{"compound": "monoclinic Co4Ni8Cu", "space_group": "C2/m, no. 12", "method": "r2SCAN", "occupation n_3d per Co atom": 7.7, "occupied Co 3d band centre relative to EF [eV]": -3.12, "occupation n_3d per Ni atom": 8.8, "occupied Ni 3d band centre relative to EF [eV]": -2.41, "occupation n_3d per Cu atom": 9.7, "occupied Cu 3d band centre relative to EF [eV]": -3.29}
{"compound": "monoclinic Na3CaMgCr3Si8O24", "space_group": "P2, no. 3", "method": "r2SCAN+U", "net spin moment [μ_B/atom]": 0.2}
{"compound": "Sc3Ag2Sn4", "space_group": "C2/m", "method": "r2SCAN", "Sc 3d partial density of states at the Fermi level per eV per Sc atom": 0.64, "Ag 4d partial density of states at the Fermi level per eV per Ag atom": 0.050, "Sn 5s partial density of states at the Fermi level per eV per Sn atom": 0.026, "Sn 5p partial density of states at the Fermi level per eV per Sn atom": 0.34}
{"compound": "BaNb2O3(PO4)2", "space_group": "R-3c", "method": "r2SCAN", "electron effective mass for density of states calculations [m_e]": 5.4, "electron effective density of states (Nc) at room temperature [cm^-3]": 3.1e+20, "energy separation to the next conduction band [eV]": 0.00, "hole effective mass [m_e]": 8.6, "density-of-states mass md* for holes [m_e]": 8.1, "effective DOS Nv (T = 300 K) [cm^-3]": 5.8e+20}
{"compound": "monoclinic AuSn6Se3S2", "space_group": "C2/m, no. 12", "method": "r2SCAN+rVV10", "heat of formation [eV/atom]": -0.4}
{"compound": "monoclinic Ta5NbC6", "space_group": "C2/m, no. 12", "method": "r2SCAN", "C44 [GPa]": 268, "C55 [GPa]": 261, "C66 [GPa]": 228, "C15 [GPa]": -51.9, "C25 [GPa]": 52.4, "C35 [GPa]": 0.9}
{"compound": "trigonal SrLaNi2P2", "space_group": "P-3m1, no. 164", "method": "r2SCAN", "Fermi-level density of states [per eV per atom]": 0.33}
{"compound": "Sc2Zn3Sn3", "space_group": "Pmmm", "method": "r2SCAN", "Sc 3d partial density of states at the Fermi level per eV per Sc atom": 0.69, "Zn 3d partial density of states at the Fermi level per eV per Zn atom": 0.008, "Sn 5s partial density of states at the Fermi level per eV per Sn atom": 0.072, "Sn 5p partial density of states at the Fermi level per eV per Sn atom": 0.25}
{"compound": "tetragonal CoMnTe2", "space_group": "P-4m2, no. 115", "method": "r2SCAN + SOC", "MAE density [MJ/m³]": 5.17, "magnetic anisotropy energy (MAE) [meV per magnetic atom]": 1.6}
{"compound": "Rh2IrAl", "space_group": "I4/mmm", "method": "r2SCAN", "mean imaginary part of the interband dielectric function from 800 to 2500 nm": 52}
{"compound": "trigonal Hg2SeS", "space_group": "P3m1, no. 156", "method": "r2SCAN+rVV10", "average Bader volume per Hg atom [Å3]": 26.2, "average Bader volume per Se atom [Å3]": 29.9, "average Bader volume per S atom [Å3]": 26.7}
{"compound": "tetragonal Y2Pt4CuSi3", "space_group": "P-4m2, no. 115", "method": "r2SCAN", "interband ε2 at 0.5 eV": 50, "interband ε2 at 0.75 eV": 49, "interband ε2 at 1 eV": 32, "interband ε2 at 1.25 eV": 21, "interband ε2 at 1.5 eV": 18, "interband ε2 at 2 eV": 15}